- monoclinic Ga3Al3PAs2Sb3 (space group #8): HSE06 calculated bandgap 1.02 eV
- Fe2PdNi5 (space group Pbam): r2SCAN average volume per atom 11.5 Å³ per atom
- hexagonal Al3Ag2Ni (space group #187), neutral aluminum self-interstitial, 24 atoms per supercell, pure elements as reference: r2SCAN ΔEf 1.48 eV
- hexagonal CuLuO2 (space group #194), strontium substituting for lutetium, substitution level 1/8: HSE06 (remark: doubtful: a hybrid seldom loses a moment, so this one has probably kept a false state from its start) calculated maximum bandgap in the neighbourhood of the Fermi energy 3.462 eV, calculated E_gap (HOMO-LUMO) 0.000 eV, net μ_spin per cell 0.000 μ_B, largest single-site spin moment (m_max) 0.000 μ_B
- monoclinic CrTi5N6 (010) (space group #12), film 8.9 angstroms in thickness: PBEsol (remark: not the ground state) DOS within ~0.2 eV of EF 0.482 states/eV per atom, spin polarization near EF 21.54 %, largest single-site spin moment (m_max) 1.639 μ_B
- cubic CuS (space group #216): HSE06 calculated bandgap 0.00 eV
- Mg2ZnNiO4 (space group Pm): HISS net spin moment 0.25 μB per atom
- cubic PtRuP (110) (space group #216), film 11.8 angstroms in thickness: rMGGAC (remark: doubtful) DOS within ~0.2 eV of EF 0.469 states/eV per atom
- AgAu2VSe4 (space group P-42m): r2SCAN average volume per atom 27.8 Å³ per atom
- monoclinic Al2Co2NbTi (space group #6): MS0 DOS within ~0.4 eV of EF 0.582 states/eV per atom
- trigonal Ag2HPO4 (space group #151), mercury substituting for silver (5-fold site), substitution level 1/6: HSE06 ΔE_sub 0.87 eV
- hexagonal MoN (space group #194), oxygen substituting for nitrogen, doped with 25% oxygen: r2SCAN DOS within ~0.4 eV of EF 0.552 states/eV per atom
- monoclinic CrLiGe2O6 (010) (space group #15), film 8.5 angstroms in thickness: HSE06 calculated bandgap 3.35 eV
- monoclinic SnAl7Ag8 (space group #12), dopants close together: r2SCAN (remark: doubtful) defect–defect interaction energy (negative if attractive) 0.041 eV
- Ta3Nb4Co6 (space group R-3m), (10-11) surface, 12.6 Å film: r2SCAN DOS within ~0.2 eV of EF 1.158 states/eV per atom
- trigonal BiCuAuIn (space group #156), neutral indium-on-bismuth antisite defect, 36-atom supercell: r2SCAN mean outward relaxation of the nearest neighbours around the defect -0.056 Å, largest displacement of a host atom 0.061 Å